Task: estimate the HSE06 result for TaAsTe (space group Immm).
Answer: theoretical band gap 0.00 eV